First-principles data

[r2SCAN+rVV10] free-standing (011) slab of polar orthorhombic (Pca21) ZrO2 with 8 cation layers, polar axis: c, substitution: 3 O → 2 N, substitutions per face per cell: 1, cell area: 38 Å² (remark: not checked against measurements; the k-mesh can miss a band edge): electron affinity (positive polarization face) = 2.49 eV
[HSE06 on r2SCAN+rVV10 geometries] M-phase (P21/c) Hf0.5Zr0.5O2 (110) film with 8 layers of metal ions and vacuum on both sides, Hf planes alternating with Zr planes, each surface with 1 excess O bound as peroxo species per 38 Å² cell (remark: not checked against measurements; the k-mesh can miss a band edge): χ (from bulk CBM, face with higher E_vac) = 1.90 eV, electron affinity χ of the lower-E_vac face, referenced to the bulk conduction band minimum = 1.82 eV
[one-shot HSE06 on r2SCAN+rVV10 orbitals and geometries] a free-standing (110) film of 10 cation layers cut from zinc blende (F-43m) GaN, indexed on a 4.5 × 4.5 × 4.5 Å cell, 2×2 cell, with 3 HF taken up on each face per 57 Å² cell (remark: not checked against measurements; sensitive to the arrangement of H; the k-mesh can miss a band edge): electron affinity (EA) based on the bulk conduction band edge, averaged over the top and bottom surfaces = 5.03 eV
[r2SCAN+rVV10] a free-standing (010) film of 6 cation layers cut from polar orthorhombic (Pca21) HfO2, polar axis c, with 2 NH3 taken up on each face per 26 Å² cell (remark: not checked against measurements; sensitive to the arrangement of H; the k-mesh can miss a band edge): electron affinity (EA) based on the bulk conduction band edge, averaged over the top and bottom surfaces = -0.49 eV
[r2SCAN+rVV10] unsupported 6-cation-layer slab model of the (100) surface of cubic fluorite CeO2 (Fm-3m), 1 O replaced by NH on each surface per 29 Å² cell (remark: not checked against measurements; sensitive to the arrangement of H; the k-mesh can miss a band edge): electron affinity (EA) based on the bulk conduction band edge, averaged over the top and bottom surfaces = 4.67 eV
[one-shot HSE06 on r2SCAN+rVV10 orbitals and geometries] substrate-free (100) slab of 6 cation planes cut from body-centered tetragonal AlN (space group P42/mnm), indexing cell 5.3 × 5.3 × 3.1 Å, surface cell 2×1, H2O coverage per face: 3 per 33 Å² (remark: not checked against measurements; sensitive to the arrangement of H; the k-mesh can miss a band edge): electron affinity (EA) based on the bulk conduction band edge, averaged over the top and bottom surfaces = 0.85 eV